DFT results

Task: estimate the HSE06 result for a Ge atom occupying a Pt lattice site in L12 Pt₃In (sublattice concentration 1/24) (remark: doubtful).
Answer: substitution energy E_sub -0.6 eV

Q: What does r2SCAN+D3(BJ) give for triclinic Rb₆Zn₃PTe₅ (space group P-1) (closely spaced impurity pair) (remark: doubtful: it includes the strain energy of another functional's geometry)?
A: The pairwise interaction energy ΔE_int (positive = repulsive) is -0.381 eV.